{"formula": "a-In2O3", "case": "In atom (bonded to 5 O and 1 H; to 5 O without the defect; 2.02 Å from the defect) at interstitial H (charge -1; as H on metal; nearest metals In at 1.8 Å, In at 2.0 Å, In at 2.9 Å, In at 3.1 Å and In at 3.1 Å)", "xc": "r2SCAN", "remark": "not checked against measurements; a learned potential made the glass; usually not the lowest form at this charge; includes a lasting rearrangement of the glass; without the cell's charged background, about 0.2 eV higher per unit of positive charge; with the core hole its sign may differ", "initial-state In 1s core-level binding energy shift relative to the In average in the defect-free film [eV]": -0.29, "defect-induced initial-state shift in the In 1s binding energy of the same atom [eV]": -0.04}